Computed values

Task: estimate the transition-state theory on r2SCAN+rVV10 (no better than guessing on published processes) result for the initial uptake of HfI4 after the inhibitor trimethoxy(propyl)silane (100 Pa; a layer with a one-molecule gap in each cell wherever it stays) on pristine W(110) compared to a-SiO<sub>2</sub> with a surface OH density of 4.1 per nm² (p<sub>precursor</sub> = 10 Pa) (remark: this method missed its lab check on sticking probabilities; first steps on ideal surfaces, not a film's selectivity; one patch of a glass that a learned potential made; the reference surface relaxed to a lower form; the slab has a lower form; this approach missed its lab check on selectivity).
Answer: base-10 logarithm of the uptake rate on W(110) relative to SiO<sub>2</sub> at 150 °C 0.0